DFT results

crystal & case & method & remark & insertion energy of the intact molecule from the gas phase to a site beside the bond in the empty glass [eV] \\
\hline
porous organosilicate glass (SiCOH) with a CH3:Si ratio of 2:3 (Si$_{27}$C$_{18}$O$_{45}$H$_{54}$ model) & reaction Si-CH3 + HF → Si-F + CH4 of one molecule with one Si-CH3 bond, at one 1.84 Å bond picked for a low transition state, with the attacked Si bonded to O at 1.62, O at 1.62, O at 1.63 and C at 1.84 Å, and the leaving C to H at 1.09, H at 1.10, H at 1.10 and Si at 1.84 Å at angles of 110°, 111° and 111° to the bond & r2SCAN on r2SCAN+rVV10 geometries & not checked against measurements; the glass is a bond-switching model & -0.36 \\
hydrogenated amorphous silicon carbon nitride (SiCN:H) with 39 at.% H (model composition Si$_{36}$N$_{22}$C$_{28}$H$_{54}$) & reaction Si-CH3 + NH3 → Si-NH2 + CH4 of one molecule with one Si-CH3 bond, a single typical 1.87 Å bond between the attacked Si (bound to 2 N, 2 C) and the leaving C (bound to 3 H, 1 Si, angles to the bond 107°, 111°, 115°) & PBE0-D3(BJ) on r2SCAN+rVV10 geometries & not checked against measurements; the glass is a bond-switching model; other bonds change too & 0.75 \\
hydrogenated amorphous silicon nitride (a-SiN:H, 20 at.% H, Si$_{44}$N$_{62}$H$_{26}$ supercell) & reaction Si-H + H2 → Si-H + H2 of one molecule with one Si-H bond, one representative scissile bond of 1.47 Å, first coordination shells: 1 H and 3 N around the attacked Si, 1 Si around the leaving H & r2SCAN+rVV10 & not checked against measurements; the glass is a bond-switching model & -0.04 \\
BPSG (Si$_{28}$B$_{6}$P$_{4}$O$_{75}$ model, Si:B:P = 14:3:2) & reaction P-O + NH3 → P-NH2 + H-O of one molecule with one P-O bond, one typical scissile bond of 1.56 Å, first coordination shell of the attacked P: 4 O, of the leaving O: 1 P and 1 Si subtending 151° & rev-vdW-DF2 on r2SCAN+rVV10 geometries & not checked against measurements; the glass is a bond-switching model & -0.31 \\
amorphous SiBCN with 8% H (modelled as Si28B24N54C8H10) & reaction B-N + H2 → B-H + H-N of one molecule with one B-N bond, at one 1.46 Å bond picked for a low transition state, with the attacked B bonded to 1 N and 2 C, and the leaving N to 1 B and 2 Si at angles of 98° and 130° to the bond & PBE0-D3(BJ) on r2SCAN+rVV10 geometries & not checked against measurements; the glass is a bond-switching model; this glass's gap and easiest reactions may be those of defects & -0.18 \\
amorphous Hf2Si2O5N2 & reaction Si-O + H2O → Si-OH + H-O of one molecule with one Si-O bond, at one 1.7 Å bond picked as typical, with the attacked Si bonded to 3 O and 1 N, and the leaving O to 2 Si and 1 Hf at angles of 121° and 127° to the bond & r2SCAN on r2SCAN+rVV10 geometries & not checked against measurements; a learned potential made the glass; other bonds change too; the search is unsure in glasses with a metal & 0.33 \\
phosphosilicate glass (PSG) with P:Si = 1:8 (Si$_{32}$P$_{4}$O$_{74}$ model) & reaction P=O + H2O → P(OH)-OH of one molecule with one P=O bond, at one 1.45 Å bond picked for a low transition state and for a low product, with the attacked P bonded to 4 O, and the double bond's O to 1 P & PBE0-D3(BJ) on r2SCAN+rVV10 geometries & not checked against measurements; the glass is a bond-switching model & -0.24 \\
methyl-terminated OSG (SiCOH) with Me/Si ≈ 0.33 (Si$_{30}$C$_{10}$O$_{55}$H$_{30}$ cell) & reaction Si-O + HF → Si-F + H-O of one molecule with one Si-O bond, at one 1.63 Å bond in a bridge with Si–O–Si angle 151°, chosen for an energetically low product, nearest neighbours 3 O and 1 C for the attacked Si and 2 Si for the leaving O & rev-vdW-DF2 on r2SCAN+rVV10 geometries & not checked against measurements; the glass is a bond-switching model & -0.02 \\
H-containing amorphous SiOCN (11 at.% H, simulated as Si$_{40}$O$_{40}$N$_{18}$C$_{10}$H$_{14}$) & reaction Si-O + H2O → Si-OH + H-O of one molecule with one Si-O bond, one representative 1.66 Å bond in a 120° Si–O–Si linkage, with 2 O, 1 N and 1 C ligands on the attacked Si and 2 Si on the leaving O & r2SCAN+rVV10 & not checked against measurements; the glass is a bond-switching model & -0.51 \\